Computed values

unsupported (0001) nanosheet of 7 cation layers taken from the wurtzite polymorph of GaN (P6_3mc), 2×2 periodicity with 3 × (OH⁻ on the positive-polarization face + H⁺ on the negative-polarization face), In_Ga doping of 1 per 35 Å² cell in the outermost cation layer at the positive-polarization face
functional: r2SCAN+rVV10
remark: not checked against measurements
average change in bond vectors upon doping, cation layer 7 counted from the polarization-positive face: 0.00 Å